bixbyite In2O3 (Ia-3, No. 206) was studied in r²SCAN, where its lattice constant a equals 10.158 Å. In experiments on it, a = 10.118 Å (bulk).